Within r2SCAN+rVV10, a freestanding (011)-oriented ZrO₂ thin film 12 cation layers thick, cut from the ferroelectric orthorhombic Pca2_1 phase (P ∥ c, F⁻(ads) on the P+ face and substitutional F_O on the P− face, 1 of each per 38 Å² cell) (remark: not checked against measurements; the bare film is only metastable) is found to have a reaction energy per pair of surface charges added to the bare film, consuming HF and releasing H₂O (negative = favorable) of -4.853 eV and an IE shift vs. bare film (from bulk Ev, avg. of both faces) of 1.03 eV.